Rb₂PtTe₂ (rubidium platinum telluride) in Immm, orthorhombic by PBEsol => frequency of the lowest Γ-point optical mode (negative values denote imaginary frequencies) 42.34 cm⁻¹, direction-averaged lattice contribution to the thermal conductivity at 300 K 1.449 W/mK, directionally averaged lattice thermal conductivity at 300 K without isotope scattering 1.457 W/mK